{"compound": "S3O4Cl4", "space_group": "P1", "method": "rev-vdW-DF2", "volume [Å³ per atom]": 23.6}
{"compound": "AlNiPt", "space_group": "C2/m", "method": "GGA-PBE", "volume [Å³ per atom]": 13.4}